Simulation summary

formula & theory & grain boundary segregation energy per defect [eV] \\
\hline
(11-24) grain boundary in Ru with interstitial O at site 2 & r²SCAN (VASP, on a learned potential's structure, cutoff ev: 450, mesh ang: 32, semicore: True) & -1.36 \\